Computed values

| Compound | System | Theory | Result |
|---|---|---|---|
| TS1 (aqueous Ge–O cleavage by OH⁻, Ge(OH)$_3$-OGe(OH)$_3$ cluster model of GeO$_2$) | 4 further explicit waters, etchant at 1 mol/L, associative path; at this point: Ge-O forms and H transfer | ωB97M-V/SMD//B3LYP-D4 | Wiberg bond index of the Ge–O bond to the leaving group 0.69; q$_{IAO}$(central Ge) 1.71 e; partial charge on the leaving oxygen from intrinsic atomic orbital analysis -0.96 e; WBI(Ge–O, forming) 0.41 |
| the intermediate in the aqueous cleavage of the Ge-O bond of GeH(GeH3)2-OH (a cluster model of germanium) by acid hydrolysis with H3O⁺ | 3 further explicit waters, etchant at 1 mol/L, associative path; at this point: adduct | ωB97M-V/SMD//B3LYP-D4 | Wiberg bond index of the Ge–O bond to the leaving group 0.48; q$_{IAO}$(central Ge) 0.51 e; partial charge on the leaving oxygen from intrinsic atomic orbital analysis -0.69 e |